DFT results

cubic Zn₄RhLa in F4̄3m, No. 216 / HSE06 hybrid DFT / theoretical least direct gap 0.97 eV / theoretical band gap with spin-orbit coupling 0.49 eV
Mn4CrTe8 in C2/m / r2SCAN+rVV10 / volume 25.6 Å³ per atom
triclinic In₂NiSe₄ in P1, No. 1 / r2SCAN+rVV10 / shear modulus 16.9 GPa / Young's modulus 44.3 GPa / Poisson ratio 0.31 / density 5.51 g/cm³ / hydrostatic bulk modulus 38.3 GPa / universal anisotropy index 1.4
monoclinic La₄SiPBr₂ in P2/m, No. 10 / r2SCAN+rVV10 / energy of formation -1.59 eV per atom